* F- and NH-terminated amorphous Si3N4 (4.3 and 4.3 per nm², respectively), C atom (in C2H3O2; bonded to 3 H and C) of reacted acetic acid (split into C2H3O2 (on Si) and H (on N)), coverage 0.86 per nm²: HSE06 ΔSCF on r2SCAN+rVV10 geometries (remark: not checked against measurements; one small patch, and a learned potential made the glass; the surface is metastable, as it has a lower form; other products may be lower) C 1s core-electron binding energy shift (ΔCEBE) relative to C bound to 3 H and C in an isolated AcOH molecule -0.89 eV
* Si0.5Ge0.5(100)-(2×1), with one Cl on each dimer atom, one impact of a neutral 25 eV Xe atom, incident along the normal, on a line that passes 0.53 Å from Cl 2.0 Å above the top and 1.22 Å from Ge at the top, slab at 0 K: r2SCAN molecular dynamics (remark: not checked against measurements; the slab is thin for this impact; one trajectory, not a mean) kinetic energy of the scattered Xe 1.99 eV, E_out/Ein for reflected Xe 7.9 %, θ_out of reflected Xe w.r.t. the surface normal 13 °, angular deflection of the scattered xenon from its initial direction 167 °
* amorphous porous organosilicate (SiCOH) with a 2:3 molar ratio of methyl groups to silicon (Si27C18O45H54 structural model), reaction Si-O + H2S → Si-SH + H-O of one molecule with one Si-O bond, at one 1.61 Å bond picked as typical, with the attacked Si bonded to 4 O, and the leaving O to 2 Si at an angle of 149° to the bond: rev-vdW-DF2 on r2SCAN+rVV10 geometries (remark: barely checked against measurements; the glass is a bond-switching model; probably about 0.2 eV too low, to judge by coupled cluster on molecules) reaction barrier measured from the free molecule and the empty glass 1.76 eV, activation energy relative to the molecule's lowest-energy state next to the bond 2.17 eV
* reaction Ir(EtCp)(chd)* → Ir(cyclo[C(CHCH3)CHCHCHCH])(chd)* + H* on Ir(211) precovered with 7.7 CO per nm², 1.82 nm² cell, chd: 1,3-cyclohexadiene: r2SCAN+rVV10//rev-vdW-DF2 (remark: the same calculation in rev-vdW-DF2 missed its lab check on clean surfaces' barriers; an adsorbate's ring lies on the surface, and has nearly left its metal; the barrier may be far too high, as the path may not begin at the reactant's lowest pose) activation energy (Ea) relative to the adsorbed reactant state 1.26 eV
* O adsorbed at 3.1 per nm² on Ge(100)-(2×1) with one Cl terminating each dimer atom, reaction 1/2 O2(g) → O(surface), 1.28 nm² cell: RPBE//r2SCAN+rVV10 (remark: r2SCAN+rVV10 missed its lab check on metals; a rebuilt layer, which a real surface needn't reach) coverage-averaged reaction energy, 0 → this coverage -1.80 eV, coverage-averaged reaction energy, 1.6 nm⁻² → this coverage -1.74 eV
* clean Si(100) surface with the p(2×2) buckled-dimer reconstruction, one impact of a neutral 25 eV Xe atom, incident along the normal, aimed at a point 0.1 Å from the highest Si atom, on a line that passes 0.10 Å from Si at the top and 1.82 Å from Si 1.4 Å below the top, slab at 0 K: RPBE molecular dynamics (remark: not checked against measurements; one trajectory, not a mean) kinetic energy of the scattered Xe 4.39 eV, E_out/Ein for reflected Xe 17.6 %
* SiH(N(CH3)2)3(g) + SiH2Cl2(g) → SiHCl(N(CH3)2)2(g) + SiH2ClN(CH3)2(g): ωB97X-D3(BJ) molar reaction entropy ΔrS at T = 298 K and p = 1 bar 19.4 J/(mol K), zero-point energy correction to the reaction enthalpy 2.5 kJ/mol
* heavily I-doped In2O3 (Ia-3) with 1.04% substitution on the O sublattice (4.8×10²⁰ cm⁻³), periodic array of neutral dopants, at the undoped r2SCAN lattice: r²SCAN (remark: not checked against measurements) mean linear strain ε_lin if the fixed-cell constraint were released 0.459 %, Δa/a per unit doping concentration 9.61 Å^3, calculated bandgap shift caused solely by the dopants' lattice strain -0.078 eV
* aqueous cleavage of the Ge-Ge bond of Ge(OH)-Ge at a corner of a ten-atom cage cut from germanium and capped with H, as on a (111) face (a cluster model of germanium) by water, 3 further explicit waters, in pure water, associative path: ωB97M-V/C-PCM//B3LYP-D4 (remark: this method missed its lab check; in ωB97M-V/SMD it lies below a neighboring minimum, so is no barrier from that side) Gibbs activation energy ΔG‡ of TS1 measured from the separate reactants (2 H transfers with formation of the Ge-O bond, 25 °C) 130.9 kJ/mol, free energy of the H-transfer transition state TS3 relative to the isolated reactants at 25 °C 135.7 kJ/mol, fourth transition-state free energy with respect to infinitely separated reactants (hydrogen transfer, 25 °C) 146.8 kJ/mol
* amorphous In-Ga-Zn-O (In:Ga:Zn = 3:1:2), O atom (bonded to 2 In, 1 Ga and 1 Zn; 2.76 Å from the defect) at an O vacancy with one H 2.8 Å away (charge -1; as H on metal; the missing O was bonded to 1 In, 1 Ga and 2 Zn; the metals nearest to the vacant site are Ga at 1.5 Å, In at 1.8 Å, Zn at 2.7 Å, Zn at 2.9 Å and Zn at 3.0 Å): LAK on r2SCAN geometries (remark: such values missed their lab check; a learned potential made the glass; it may ionize in a larger cell; metals trap two of the electrons, and in HSE06 such forms are almost never as stable as charge +1) oxygen-17 quadrupolar coupling C_Q 3.09 MHz
* zinc-blende CdTe in F-43m, In on Cd's site next to P on Te's site, charge 0, C3v symmetry, local vibrational mode: the 2nd highest of 2, 2-fold degenerate: r²SCAN kinetic energy distribution (KED) fraction for the P atom in the defect 0.89, squared amplitude of the normalized mass-weighted eigenvector on a Cd atom 2.55 Å from the defect P, largest of 3 such values 0.04, fraction of the mode's kinetic energy on a Cd atom 2.55 Å from the defect's P atom (2nd largest fraction among 3 such atoms) 0.04, fraction of the mode's kinetic energy on a Cd atom 2.55 Å from the defect's P atom (3rd largest fraction among 3 such atoms) 0.04
* surface reaction MoO2Br2_ads → MoO2Br_ads + Br_ads on Mo(110) with 23.2 × 10¹⁴ cm⁻² of preadsorbed B, 1.12 nm² cell: harmonic transition-state theory on optB88-vdW//rev-vdW-DF2 (remark: the same calculation in rev-vdW-DF2 missed its lab check on clean surfaces' barriers; a ligand has nearly left the adsorbed molecule; the saddle has no imaginary mode on a rigid slab; may be too fast, as any rise to the separated fragments isn't counted) lg(k_fwd/s⁻¹) at 200 °C 11.6, lg(k_fwd/s⁻¹) at 300 °C 11.7, lg(k_fwd/s⁻¹) at 400 °C 11.8